Compound, Case, Theory, Remark, Result, lab value
Cu(111) on SrO(001) (rock salt structure), -, r²SCAN+rVV10 with HSE06 band edges, -, electron barrier 2.35 eV, -
ErAs (100)/TiO₂ (100) [P4₂/mnm] interface, -, r²SCAN+rVV10 with HSE06 band edges, this method failed a lab check: a barrier's change between two metals on one substrate; 4f levels left out, electron barrier 0.47 eV; hole barrier 2.91 eV, -
Pt (100)/Co₃O₄ (100) interface, -, r²SCAN+rVV10 with HSE06 band edges, this method failed a lab check: a barrier's change between two metals on one substrate, electron barrier 1.47 eV; hole barrier 1.74 eV, -
"NiSi₂/Si (110) metal-semiconductor junction, with La segregation", -, r²SCAN with HSE06 band edges, this method failed its lab check, electron barrier 0.37 eV; hole barrier 0.75 eV, -
Ir(001) on GeO2(110) (rutile structure), -, r²SCAN+rVV10 with HSE06 band edges, -, electron barrier 1.07 eV, -
Ce (111) bonded to wurtzite-type AlN (112̄0), -, r²SCAN+rVV10 with HSE06 band edges, -, electron barrier 2.61 eV, -
P4/nmm TaMoN(001) on F-43m AlP(110), -, r²SCAN+rVV10 with HSE06 band edges, this method failed a lab check: a barrier's change between two metals on one substrate, electron barrier 0.86 eV; hole barrier 1.40 eV, -
amorphous B₀.₆Y₀.₄O₁.₅/4H-SiC interface, -, r²SCAN with hybrid band edges, a learned potential made the glass; this method failed a lab check: barrier for electrons, electron barrier 1.808 eV, -
Co (0001) bonded to Al-terminated γ-LiAlO2-type LiAlO₂ (101), -, r²SCAN+rVV10 with HSE06 band edges, -, electron barrier 3.23 eV, -
"V₅Si₃/Si (110) metal-semiconductor junction, with S segregation", -, r²SCAN with HSE06 band edges, this method failed its lab check, electron barrier 0.42 eV; hole barrier 0.70 eV, -
NiSi₂ (110)/Sb₂S₃ (101) interface, -, r²SCAN+rVV10 with HSE06 band edges, this method failed a lab check: a barrier's change between two metals on one substrate, electron barrier 0.33 eV; hole barrier 1.46 eV, -
Os (101̄0)/1L WSSe (Se side down), -, r²SCAN+rVV10 with HSE06 band edges, "this method failed a lab check: a barrier's change between two contacts, against spectra", electron barrier 1.023 eV; hole barrier 0.907 eV, -
LaC₂/3C-SiC (001) metal-semiconductor junction, -, r²SCAN with HSE06 band edges, this method failed its lab check, electron barrier 0.37 eV; hole barrier 1.85 eV, -
ErH₂/Cd₂SeTe (001) metal-semiconductor junction, -, r²SCAN with HSE06 band edges, this method failed its lab check; 4f levels left out, electron barrier -0.29 eV; hole barrier 1.38 eV, -
Au (001) bonded to TiO₂ (001) (anatase type), -, r²SCAN+rVV10 with HSE06 band edges, -, electron barrier 0.39 eV, "Au on TiO2: Schottky barrier for electrons = 0.95 eV (298 K, 35 nm sputtered Au, in air, barrier raised by adsorbed oxygen, current-voltage)"
TiAlN₂ (001) [rock salt (100)]/InGaZnO₄ (112̄0) interface, -, r²SCAN+rVV10 with HSE06 band edges, this method failed a lab check: a barrier's change between two metals on one substrate, electron barrier -0.21 eV; hole barrier 3.20 eV, -
Y₅Ge₃/Si (111) metal-semiconductor junction, -, r²SCAN with HSE06 band edges, -, electron barrier 0.33 eV; hole barrier 0.78 eV, -
Zr₂InN (0001)/Al₄SiC₄ (101̄0) interface, -, r²SCAN+rVV10 with HSE06 band edges, this method failed a lab check: a barrier's change between two metals on one substrate, electron barrier 0.19 eV; hole barrier 1.74 eV, -
Fm-3m ZrC(100) on R-3m Ba2NF(0001), -, r²SCAN+rVV10 with HSE06 band edges, this method failed a lab check: a barrier's change between two metals on one substrate, electron barrier 1.25 eV; hole barrier 0.59 eV, -
InBi on ZnO(10-10), -, r²SCAN with HSE06 band edges, this method failed its lab check, electron barrier -0.02 eV; hole barrier 2.52 eV, -
Pt₂B (0001)/SnSe (010) [Cmcm] interface, -, r²SCAN+rVV10 with HSE06 band edges, this method failed a lab check: a barrier's change between two metals on one substrate, electron barrier 0.09 eV; hole barrier 0.40 eV, -
amorphous MgN₀.₁O₀.₈₆/Si interface, -, r²SCAN with hybrid band edges, a learned potential made the glass; this method failed its lab check, electron barrier 0.842 eV; hole barrier 2.226 eV, -
LaOs2 on 6H-SiC(000-1), -, r²SCAN with HSE06 band edges, this method failed its lab check, electron barrier 1.86 eV; hole barrier 1.05 eV, -
"IrSi on Si(110), with segregated H", -, r²SCAN with HSE06 band edges, this method failed its lab check, electron barrier 0.69 eV; hole barrier 0.43 eV, -
Zn/O-terminated diamond (111) metal-semiconductor junction, -, r²SCAN with HSE06 band edges, this method failed its lab check, electron barrier 4.17 eV; hole barrier 1.13 eV, -
ScAs/F-terminated diamond (111) metal-semiconductor junction, -, r²SCAN with HSE06 band edges, this method failed its lab check, electron barrier 0.61 eV; hole barrier 4.68 eV, -
"Ti-for-W substitution at the WSi₂/Si interface, WSi₂(110) ∥ Si(001)", 2D concentration of 1.12×10¹⁴ atoms per cm², r2SCAN meta-GGA, another sort of site lies lower; an idealized interface; this method failed its lab check, electron barrier 0.58 eV; hole barrier 0.20 eV, -
Ca₂N/1L MoS₂, -, r²SCAN+rVV10 with HSE06 band edges, "this method failed a lab check: a barrier's change between two contacts, against spectra", electron barrier 0.316 eV; hole barrier 1.762 eV, -
Tl on AlSb(001), -, r²SCAN with HSE06 band edges, this method failed a lab check: a barrier's change between two contacts on one III–V crystal; this method failed a lab check: a barrier's change between two nitrides or other such compounds on Si or Ge, electron barrier 1.16 eV; hole barrier 0.41 eV, -
substitutional As on the Ge/Si site at the PtSi(110)/Si₀.₅Ge₀.₅(111) interface, 2D concentration of 1.25×10¹⁴ atoms per cm², r2SCAN meta-GGA, a nearly equal site gives another shift; the Fermi level reaches a band edge; a lone dopant may differ; an idealized interface; this method failed its lab check, electron barrier 0.66 eV; hole barrier -0.07 eV, -
ScAl3 on ZnO(000-1), -, r²SCAN with HSE06 band edges, this method failed its lab check, electron barrier -0.40 eV; hole barrier 2.89 eV, -
VSn₂/Ge (110) metal-semiconductor junction, -, r²SCAN with HSE06 band edges, this method failed its lab check, electron barrier 0.62 eV; hole barrier 0.03 eV, -